| crystal | system | theory | remark | valence-band maximum relative to that of the wurtzite phase, aligned at the anions [eV] | CBO with respect to the wurtzite phase (anion-aligned, positive if higher than in wurtzite) [eV] |
|---|---|---|---|---|---|
| zinc blende AlN doped with 4.17% Yb on the cation sites | σ = 0, single SQS configuration, Al46Yb2N48 | HSE06 on r2SCAN+rVV10 geometries | not checked against measurements; 4f levels left out | -0.08 | -1.08 |
| Mg/Ta co-doped rocksalt GaN with 25% Mg and 12.5% Ta on the cation sites | σ = 0, single SQS configuration, Ga30Mg12Ta6N48 | HSE06 on r2SCAN+rVV10 geometries | not checked against measurements | -0.30 | -0.15 |
| rs-AlN with 25 cation% Yb | σ = 0, single SQS configuration, Al36Yb12N48 | HSE06 on r2SCAN+rVV10 geometries | not checked against measurements; 4f levels left out | 0.89 | -0.46 |
| layered hexagonal (held flat) AlN with Ga on 83.3% of the cation sites | stress-free, one quasi-random Ga40Al8N48 cell | HSE06 on r2SCAN+rVV10 geometries | not checked against measurements | 0.63 | 0.02 |
| layered hexagonal Zn0.67Mg0.33O, held flat, with Sn substituted on 2.08% of cation sites and 2.08% of cation sites left vacant for charge compensation | σ = 0, single SQS configuration, Zn30Mg16SnO48 | HSE06 on r2SCAN+rVV10 geometries | not checked against measurements | -0.13 | 0.18 |
| halite-structured GaN with a cation-site Zn occupancy of 12.5% and compensating nitrogen vacancies making up 4.17% of the N sublattice | σ = 0, single SQS configuration, Ga42Zn6N46 | HSE06 on r2SCAN+rVV10 geometries | not checked against measurements | 0.13 | 0.52 |
| rs-AlN with 50 cation% Y | σ = 0, single SQS configuration, Al24Y24N48 | HSE06 on r2SCAN+rVV10 geometries | not checked against measurements | 0.53 | -0.41 |
| rock salt AlN with Mg on 12.5% of the cation sites and Mo on 4.17% of the cation sites | stress-free, one quasi-random Al40Mg6Mo2N48 cell | HSE06 on r2SCAN+rVV10 geometries | not checked against measurements | 0.19 | -0.20 |
| h-BN-like GaN with 2.08% B substitution on the cation sublattice, layers constrained to be planar | σ = 0, single SQS configuration, Ga47BN48 | HSE06 on r2SCAN+rVV10 geometries | not checked against measurements | 0.40 | -0.08 |
| layered hexagonal (held flat) Ga0.75Sc0.25N with compensating vacancies on 2.08% of the cation sites and compensating vacancies on 2.08% of the N sites | σ = 0, single SQS configuration, Ga35Sc12N47 | HSE06 on r2SCAN+rVV10 geometries | not checked against measurements | 0.19 | -0.23 |
| zb-AlN:Ca,Hf with Ca on 12.5% and Hf on 12.5% of cation sites | σ = 0, single SQS configuration, Al36Ca6Hf6N48 | HSE06 on r2SCAN+rVV10 geometries | not checked against measurements | -0.30 | -0.31 |
| zinc blende GaN with Sr on 8.33% of the cation sites and Zr on 8.33% of the cation sites | stress-free, one quasi-random Ga40Sr4Zr4N48 cell | HSE06 on r2SCAN+rVV10 geometries | not checked against measurements | 0.02 | -0.09 |
| Hf-substituted Al0.75Sc0.25N in the rocksalt structure (cation-site occupancy: 12.5% Hf, 4.17% compensating vacancies) | σ = 0, single SQS configuration, Al28Sc12Hf6N48 | HSE06 on r2SCAN+rVV10 geometries | not checked against measurements | 0.41 | -1.64 |
| h-BN-like Al0.75Sc0.25N with 2.08% La substitution on the cation sublattice, layers constrained to be planar | σ = 0, single SQS configuration, Al35Sc12LaN48 | HSE06 on r2SCAN+rVV10 geometries | not checked against measurements | 1.17 | -0.38 |
| rs-GaN with 41.7 cation% Sc | σ = 0, single SQS configuration, Ga28Sc20N48 | HSE06 on r2SCAN+rVV10 geometries | not checked against measurements | 0.72 | -0.20 |
| Ge-substituted GaN in the zinc blende structure, 18.8% of cation sites, charge-balanced by empty cation sites (6.25% of cation sites) | σ = 0, single SQS configuration, Ga36Ge9N48 | HSE06 on r2SCAN+rVV10 geometries | not checked against measurements | 0.25 | -0.21 |
| AlN in the flat-layer P6_3/mmc-type hexagonal structure (planarity imposed), with Ca on 4.17% and Ta on 2.08% of cation sites | σ = 0, single SQS configuration, Al45Ca2TaN48 | HSE06 on r2SCAN+rVV10 geometries | not checked against measurements | 0.71 | 0.01 |
| h-BN-like AlN with 50% Cr substitution on the cation sublattice, layers constrained to be planar | σ = 0, single SQS configuration, Al24Cr24N48 | HSE06 on r2SCAN+rVV10 geometries | not checked against measurements; an electronic state is unsure | -0.58 | -0.01 |
| rs-Ga0.75Sc0.25N with 12.5 cation% Gd | σ = 0, single SQS configuration, Ga30Sc12Gd6N48 | HSE06 on r2SCAN+rVV10 geometries | not checked against measurements; 4f levels left out | 0.62 | -0.13 |
| zb-AlN:Mg,Zr with Mg on 25% and Zr on 25% of cation sites | σ = 0, single SQS configuration, Al24Mg12Zr12N48 | HSE06 on r2SCAN+rVV10 geometries | not checked against measurements | -0.20 | -0.59 |
| GaN in the flat-layer P6_3/mmc-type hexagonal structure (planarity imposed), with Ca on 16.7% and Ta on 8.33% of cation sites | σ = 0, single SQS configuration, Ga36Ca8Ta4N48 | HSE06 on r2SCAN+rVV10 geometries | not checked against measurements | 0.16 | -0.05 |
| zinc blende Al0.67Sc0.33N doped with 12.5% La on the cation sites | σ = 0, single SQS configuration, Al26Sc16La6N48 | HSE06 on r2SCAN+rVV10 geometries | not checked against measurements | -0.01 | -0.38 |
| zinc blende GaN with B on 16.7% of the cation sites | stress-free, one quasi-random Ga40B8N48 cell | HSE06 on r2SCAN+rVV10 geometries | not checked against measurements | -0.18 | -0.14 |
| Zr-substituted Al0.75Sc0.25N in the zinc blende structure, 18.8% of cation sites, charge-balanced by empty cation sites (6.25% of cation sites) | σ = 0, single SQS configuration, Al24Sc12Zr9N48 | HSE06 on r2SCAN+rVV10 geometries | not checked against measurements | 0.12 | -0.30 |